Computed values

Within r2SCAN, La2Pt4CuGe3 (P-4m2, no. 115) is found to have a D(E_F) with spin-orbit interaction of 0.44 per eV per atom.

Ba2GaGe3 (Fmmm, no. 69) was studied in r2SCAN, where its optical absorption per unit volume of a small spherical particle in water between 400 and 700 nm equals 15 μm²/μm³ and its optical absorption per unit volume of a small spherical particle in water between 700 and 1350 nm equals 11 μm²/μm³.

The 193Ir Mössbauer spectrum of EuIr2B2 (Fddd) was studied in r2SCAN, where its Ir isomer shift relative to Ir metal equals 1.04 mm/s.

CoPdO3 (R-3, no. 148) was studied in r2SCAN+U, where its conduction-band effective mass equals 3.10 m0.